{"compound": "Hf-Pd-Ru-Cu compound HfPdRuCu", "space_group": "P4/mmm, no. 123", "system": "m/n superlattice, m = 1, n = 1", "method": "DFT-r2SCAN", "computed band gap [eV]": 0.00}
{"compound": "Sr₂MnZnO₂Se₂", "space_group": "P3m1, no. 156", "method": "N12-SX", "computed band gap [eV]": 2.03}
{"compound": "vanadium tin oxide (VSnO₄)", "space_group": "Cmmm, no. 65", "system": "m/n superlattice, m = 1, n = 1", "method": "TASK", "computed band gap [eV]": 0.44}
{"compound": "Hf-Zr-Fe-Ni compound HfZrFeNi", "space_group": "Amm2, no. 38", "method": "r²SCAN+rVV10", "computed band gap [eV]": 0.00}
{"compound": "scandium indium sulfide (Sc₃InS₆)", "space_group": "R3, no. 146", "method": "DFT-HSE06", "computed band gap [eV]": 2.44}
{"compound": "ordered Zr₀.₅Ti₀.₅Ge₂", "space_group": "Amm2, no. 38", "method": "DFT (LDA)", "computed band gap [eV]": 0.00}
{"compound": "lead tin sulfide (Pb₃SnS₄)", "space_group": "Pmm2, no. 25", "method": "PBE0", "computed band gap [eV]": 1.44}
{"compound": "Hg2SnGeAs4", "space_group": "I-4", "method": "DFT-r2SCAN", "computed band gap [eV]": 0.00}
{"compound": "Pt-Mn compound PtMn₄", "space_group": "I4/m, no. 87", "method": "TPSS", "remark": "not the ground state; doubtful", "computed band gap [eV]": 0.00}
{"compound": "Y3HfO", "space_group": "Pm-3m", "method": "DFT (LDA)", "computed band gap [eV]": 0.00}
{"compound": "bismuth tantalum vanadium oxide (Bi₂TaVO₈)", "space_group": "P2/c, no. 13", "system": "m/n superlattice, m = 2, n = 2", "method": "DD-RSH-CAM", "computed band gap [eV]": 4.94}
{"compound": "Rb2AlGaS4", "space_group": "C2", "system": "1 + 1 superlattice", "method": "HSEsol", "computed band gap [eV]": 3.98}
{"compound": "Sr₂Ca₄SeTe₅", "space_group": "C2/m, no. 12", "method": "DFT-HSE06", "computed band gap [eV]": 2.38}
{"compound": "PbZnSeTe", "system": "two-dimensional (2D) nanosheet, bilayer, 180° twist, Se on top of Te", "method": "HISS", "computed band gap [eV]": 1.76}
{"compound": "Hf₂ZrGeN₄O₂", "space_group": "P4mm, no. 99", "system": "m/n superlattice, m = 1, n = 1", "method": "DFT-HSE06", "computed band gap [eV]": 0.88}
{"compound": "Sc2TaNbN4", "space_group": "R3m", "system": "2 + 2 superlattice", "method": "HSEsol+SOC", "computed band gap [eV]": 0.37}